r2SCAN+rVV10 run on MgSm2Se4(311) slab (#227) finished: γ_surf = 0.76 J m⁻²
r2SCAN run on LaAuIn (P-62m), neutral La vacancy, La-rich finished: ΔEf = 3.07 eV
HSE06 run on ZnCu2GeTe2S2 (#1) finished: calculated direct band gap = 1.20 eV, calculated band gap in the presence of spin-orbit coupling = 1.07 eV
r2SCAN run on Hf3Co8In (P3m1), dilute Cu solute finished: E_sol(Cu) = -0.34 eV, enthalpy of dissolution per Cu atom at saturation = -0.25 eV, ΔV_rel(Cu) = -5.2 Å^3, enthalpy of solution at saturation relative to that from the pure element = 0.09 eV
r2SCAN run on Bi2Ca3Te6(0001) slab (#166) finished: E_vac − E_VBM = 5.82 eV
r2SCAN run on GaLuO3(10-11) slab (#194) finished: γ_surf = 1.35 J m⁻²
the study of adsorption in HSE06+D4 (starting from r2SCAN's structures) run on AlInAg2Se4(110) slab (#82) finished: H adsorption energy (HSE06+D4) = -0.38 eV
r2SCAN+rVV10 run on InGa2As3 (Cc), (33-1) surface finished: γ_surf = 0.78 J m⁻²
r2SCAN run on V2NbC (#63) finished: Wulff shape elongation = 1.01, Wulff shape flatness = 1.11, Wulff area fraction of the main facet family = 18 %, weighted surface energy of the Wulff shape = 3.028 J m⁻², energy of formation of a 5 nm nanocrystal = -0.144 eV/atom, particle sphericity from the Wulff construction = 0.97
optB86b-vdW run on Hf2AsTe2 (R-3m) finished: total magnetic moment per atom = 0.00 μ_B/atom
r2SCAN+rVV10 run on Dy4PbTe3 (#65), neutral vacant Te site (remark: 4f moments left out) finished: change in net magnetic moment per vacancy = 0.00 μB
r2SCAN+rVV10 run on Ni3Te4 (#12) finished: cell volume per atom = 20.1 A^3/atom
the study of adsorption in HSE06+D4 (starting from r2SCAN's structures) run on fergusonite NbSmO4(010) slab, slab: large finished: energy of adsorption of NH3 from the D4-corrected HSE06 hybrid functional = -1.09 eV
r2SCAN run on Sc6N5 (C2/m), neutral N vacancy finished: change in net magnetic moment per vacancy = 0.00 μB
r2SCAN+U run on Cr2Mg28BiCaO32 (#12) finished: calculated band gap = 0.33 eV
r2SCAN run on Nb2B (P-3m1) finished: E_f = -0.35 eV/atom